First-principles data

Within HSE06 ΔSCF on r2SCAN+rVV10 geometries, a surface Si atom (bonded to 3 Si, and to C of the adsorbate; 2.0 Å below the adsorbate-free surface's top heavy atom) beside reacted GaMe3 (split into C2H6BrGa (with Br from the slab, with no bond to the surface) and CH3 (on Si)) on Si(100)-(2×1), with one Br on each dimer atom (coverage 0.85 per nm²) (remark: its lab check passed, but had no case like this; other products may be lower) is found to have a Si 2p3/2 BE (vs. E_vac of the adsorbate-free surface, one-point calibration to experiment) of 104.98 eV and a Si 2p3/2 BE shift from the substrate signal of 0.17 eV.
Within PBEsol ΔSCF on r2SCAN+rVV10 geometries, a Si atom (in SiH3; bonded to 3 H, and to Si of the surface) of the adsorbed product of the step Si-H* + SiH3(NiPr2) → Si-SiH3* + HNiPr2 on Si0.5Ge0.5(100)-(2×1) with the dangling bond of every dimer atom saturated by one H (coverage = 0.82/nm2) (remark: its lab check passed, but had no case like this; one random arrangement of the alloy; the product may have lower forms) is found to have a Si 2p3/2 BE (vs. E_vac of the adsorbate-free surface, one-point calibration to experiment) of 104.74 eV and a Si 2p3/2 BE shift from the substrate signal of 0.66 eV.
A Si atom (in C4H13N2O3Si; bonded to H and 2 N, and to O of the surface) of the adsorbed product of the step O-SiH(NMe2)2* + O3 → O-SiH(NMe2)(NMeCH2-OOOH)* (earlier: SiH(NMe2)3 binds at O-H and loses NMe2 as HNMe2) on α-cristobalite SiO2(101) with 4.9 single silanols per nm² (coverage 0.61 per nm²) was studied in HSE06 ΔSCF on r2SCAN+rVV10 geometries (remark: its lab check passed, but had no case like this; the product may have lower forms), where its Si 2p3/2 BE (vs. E_vac of the adsorbate-free surface, one-point calibration to experiment) equals 107.50 eV and its Si 2p3/2 BE shift from the substrate signal equals -1.19 eV.
A Si atom (bonded to 3 H and N) of intact adsorbed SiH3(NEt2) on amorphous HfO2 with 6.7 OH per nm² (coverage 0.84 per nm²) was studied in r2SCAN ΔSCF on r2SCAN+rVV10 geometries (remark: its lab check passed, but had no case like this; one small patch, and a learned potential made the glass), where its Si 2p3/2 BE (vs. E_vac of the adsorbate-free surface, one-point calibration to experiment) equals 105.71 eV.